{"formula": "LaAlO3 glass", "case": "reaction La-O + HBr → La-Br + H-O of one molecule with one La-O bond, representative La–O bond of 2.43 Å, attacked La 8-coordinated by O, leaving O bonded to 4 La at 103°, 105° and 110° to the bond, pristine glass before the molecule arrives", "xc": "r2SCAN+rVV10", "remark": "a learned potential made the glass", "Bader charge of the attacked La [e]": 2.14, "Bader charge of the leaving O [e]": -1.35}
{"formula": "amorphous La2O3", "case": "reaction La-O + NH3 → La-NH2 + H-O of one molecule with one La-O bond, at one 2.55 Å bond picked for a low transition state, with the attacked La bonded to 6 O, and the leaving O to 4 La at angles of 89°, 94° and 122° to the bond, at the transition state", "xc": "r2SCAN+rVV10", "remark": "a learned potential made the glass; other bonds change too; the attacked bond doesn't fully break", "Bader charge of the attacked La [e]": 2.07, "Bader charge of the leaving O [e]": -1.37, "Bader charge of the molecule's N [e]": -1.46, "Bader charge of the transferred H [e]": 0.52}